1. tetragonal AlTi5Zn2(100) surface (space group I4/mmm, No. 139), film thickness 7.9 Å: r2SCAN+D3(BJ) E_vac − E_F 3.94 eV
2. MgNb2Ir3 (space group P4/mmm), (110) surface, 8.2 Å film: PBEsol (remark: doubtful) DOS near E_F (about ±0.2 eV) 0.809 states/eV per atom
3. tetragonal BaGa (space group I4/mmm, No. 139), substitutional tin impurity at the gallium site, doped with 3.12% tin: PBEsol (remark: doubtful: the cells may differ in a second way, such as a distortion that only some of them made, so their differences needn't come from the stated change) DOS near E_F (about ±0.4 eV) 0.709 states/eV per atom
4. cubic Mg3O4Zn (space group P-43m, No. 215), neutral oxygen-site vacancy, 32 atoms per supercell, pure elements as reference: MACE-MPA-0+D3(BJ) (machine-learned potential) formation enthalpy 6.11 eV
5. monoclinic AsIn5Sb4 (space group Cm, No. 8), neutral indium-site vacancy (site 2 of 5), 30-site supercell: r2SCAN average nearest-neighbor outward relaxation at the defect site -0.385 Å, maximum change in position of a host atom 0.448 Å
6. rhombohedral AcBrFI (space group R3m, No. 160): r2SCAN+D3(BJ)+SOC volume per atom 31.5 A^3/atom
7. La2PdAu3Ge4 (space group P4mm), In substituting for Au (5-fold site), 1 in 12: r2SCAN cell parameter a 4.495 Å, c 10.31 Å, avg. dopant–NN distance (5 neighbors) 2.713 Å, relative variation of the volume per atom 1.019 %
8. cubic In2Pt (space group Fm-3m, No. 225), substitutional cobalt impurity at the indium site, 1 of 16 replaced: MACE-MPA-0 (machine-learned potential) substitution energy E_sub 1.81 eV
9. monoclinic Au2Ni6Pb11Sn (space group Pm, No. 6): HSE06 (remark: doubtful: it includes the strain energy of another functional's geometry) formation energy 0.02 eV atom⁻¹
10. Ta3WMo2 (space group Cmmm), (100) surface, 4.6 Å film: HSE06 E_vac − E_F 4.78 eV
11. rhombohedral CuPt3(10-10) surface (space group R-3m, No. 166), film thickness 5.5 Å: HSE06 DOS near E_F (about ±0.2 eV) 0.794 states/eV per atom
12. tetragonal Br2Cl4Rb2Sn (space group I4/mmm, No. 139): OFR2 computed VBM–CBM gap 2.04 eV
13. CoPdNi2 (space group P4/mmm): HSE06 DOS near E_F (about ±0.2 eV) 0.494 states/eV per atom, spin polarization around the Fermi energy -54.10 %, maximum site-projected spin moment 2.247 μ_B
14. tetragonal Hf3RuZn2(110) surface (space group P4/mmm, No. 123), film thickness 4.6 Å: HSE06 DOS near E_F (about ±0.2 eV) 1.115 states/eV per atom
15. trigonal LiRhSe2 (space group P-3m1, No. 164): PBEsol elastic modulus C13 38.57 GPa, elastic modulus C33 64.82 GPa, elastic modulus C44 32.88 GPa, ν (Hill average) 0.261, v_L (polycrystal) 4.184 km s⁻¹, transverse wave speed c_T in a polycrystalline solid 2.380 km s⁻¹
16. trigonal HfSe2Te2Zr (space group P-3m1, No. 164), substitutional bismuth impurity at the selenium site (next to 3 Hf), 1 of 16 replaced: rVV10 DOS near E_F (about ±0.4 eV) 0.272 states/eV per atom
17. orthorhombic AlLa2Si (space group Pmc21, No. 26), neutral aluminum-site vacancy, 32 atoms per supercell, pure elements as reference: PBEsol formation enthalpy 1.65 eV
18. CaIrO4 (space group P21/c), (010) surface, 7.7 Å film: r2SCAN maximum site-projected spin moment 0.683 μ_B
19. hexagonal AgC3Ti4 (space group P63/mmc, No. 194), substitutional copper impurity at the silver site, doped with 25% copper: r2SCAN+SOC DOS near E_F (about ±0.4 eV) 0.434 states/eV per atom
20. rhombohedral AuLaO(11-20) surface (space group R-3m, No. 166), film thickness 10.1 Å: LDA (remark: doubtful: it includes the strain energy of another functional's geometry) γ_surf 0.88 J m-2
21. NaSrAs (space group F-43m): rVV10 (remark: doubtful) directionally averaged hole effective mass (harmonic mean) 1.118 mₑ
22. tetragonal AlPd9Zr2 (space group P4/mmm, No. 123), neutral aluminum-on-palladium antisite defect (site 3 of 4), 24-site supercell: BEEF-vdW DOS near E_F (about ±0.4 eV) 0.478 states/eV per atom
23. Mg2VO4 (space group Fd-3m), Pb substituting for V, 1 in 4: r2SCAN DOS near E_F (about ±0.4 eV) 0.226 states/eV per atom, spin polarization around the Fermi energy 49.00 %, total spin magnetic moment of the cell 2.171 μ_B, maximum site-projected spin moment 0.858 μ_B
24. hexagonal Fe2Si(10-10) surface (space group P-62m, No. 189), film thickness 11.1 Å: r2SCAN net spin moment 1.49 μB/atom
25. tetragonal Ge11Sn (space group P-4m2, No. 115), substitutional boron impurity at the germanium site (site 1 of 6), 1 of 44 replaced: r2SCAN substitution energy E_sub 1.03 eV
26. KHS (space group Cmcm), Sb substituting for S, 1 in 8: BEEF-vdW total spin magnetic moment of the cell 1 μ_B, maximum site-projected spin moment 0.309 μ_B
27. monoclinic Ge4Pd3Rh (space group Pm, No. 6), neutral palladium-site vacancy (site 3 of 3), 32-site supercell: HSE06 DOS near E_F (about ±0.4 eV) 0.219 states/eV per atom
28. tetragonal LaPt2ScZn(100) surface (space group I-4m2, No. 119), film thickness 6.1 Å: HSE06 E_vac − E_F 3.46 eV
29. VRhNiZn (space group P4mm): PBEsol DOS near E_F (about ±0.2 eV) 0.899 states/eV per atom, mean carrier speed at the Fermi energy 3.028 10⁵ m/s, G_H 77.66 GPa, modulus of elasticity (Hill average) 206.7 GPa, elastic modulus C11 309.8 GPa, elastic modulus C12 125.8 GPa
30. tetragonal Ag4Mg5Zn (space group P4/mmm, No. 123), neutral magnesium-site vacancy (site 3 of 3), 40 atoms per supercell, pure elements as reference: PBEsol formation enthalpy 1.09 eV
31. trigonal Cd3Mg3S2Se4 (space group P3m1, No. 156), neutral cadmium-on-magnesium antisite defect (next to 3 S and 1 Se), 36-site supercell: RS-DDH computed largest spacing between adjacent energy levels near the Fermi level 2.412 eV, computed occupied-unoccupied gap 2.412 eV
32. trigonal GaIn5N5Sb (space group P3m1, No. 156), neutral nitrogen-site vacancy (site 4 of 5), 36-site supercell: r2SCAN DOS near E_F (about ±0.4 eV) 0.143 states/eV per atom